Task: estimate the PBE+D3(BJ) result for SnReS4 (P-6m2).
Answer: density of states within about 0.2 eV of the Fermi level 0.378 states/eV per atom